First-principles data

r2SCAN meta-GGA predicts that Ti4MnIr (space group P4/mmm) has a magnetic transition temperature (MFA) of 526 K, a paramagnetic Curie–Weiss temperature of 501 K and a total magnon bandwidth W_mag of 394 meV.
r2SCAN meta-GGA predicts that Ti2Pt9Zn (space group P4/mmm) has a CIE 1976 lightness of 84, a color coordinate a* of -2, a color parameter b* of 1 and a CIELAB chroma C* of 3.
r2SCAN meta-GGA predicts that Ca3Pd3Zn (space group Cmcm) has an absorptive part of the interband relative permittivity at 0.5 eV of 61, an absorptive part of the interband relative permittivity at 0.75 eV of 51, an absorptive part of the interband relative permittivity at 1 eV of 41, an absorptive part of the interband relative permittivity at 1.25 eV of 23, an absorptive part of the interband relative permittivity at 1.5 eV of 14 and an absorptive part of the interband relative permittivity at 2 eV of 8.1.
r2SCAN meta-GGA gives Y2CoGe (space group Amm2) an Y 4d electron count per atom (filled states) of 2.1, a mean energy of the filled yttrium 4d states measured from the Fermi level of -1.68 eV, a Co 3d electron count per atom (filled states) of 7.8, a mean energy of the filled cobalt 3d states measured from the Fermi level of -1.96 eV, a Ge 4s electron count per atom (filled states) of 1.4 and a mean energy of the filled germanium 4s states measured from the Fermi level of -8.49 eV.
r²SCAN+rVV10 predicts that LaAgSn2Se4 (space group P2/m) has an energy spacing of the two uppermost valence bands of 0.79 eV.
r2SCAN meta-GGA predicts that Y2Sc3Si4 (space group P21/c) has a mean Bader charge on yttrium atoms of 1.58 e, a mean Bader charge on scandium atoms of 1.47 e and a mean Bader charge on silicon atoms of -1.89 e.
In the lab, MgSe (phase not stated) shows a refractive index of 2.42 (at 589 nm) and a refractive index of 2.44 (at 589 nm). r²SCAN shifted to the HSE06 gap predicts that NiAs-type MgSe has a refractive index perpendicular to the c axis at 589 nm of 2.55 and a real part of the refractive index for E ∥ c at 589 nm of 2.56.
r2SCAN meta-GGA gives Sc2MgPd9 (space group P4/mmm) a Sc 3d electron count per atom (filled states) of 1.7, a mean energy of the filled scandium 3d states measured from the Fermi level of -2.59 eV, a Pd 4d electron count per atom (filled states) of 9.4 and a mean energy of the filled palladium 4d states measured from the Fermi level of -2.65 eV.